Simulation summary

## C at the asymmetric 31° grain boundary (-5 -3 4)/(-3 2 1) in θ-CuAl2, lowest-lying configuration found, 1.81 solute atoms nm⁻²
RPBE results
remark: not checked against measurements
segregation energy from its most stable site in bulk CuAl2 (negative if bound) (mean per solute atom): -0.69 eV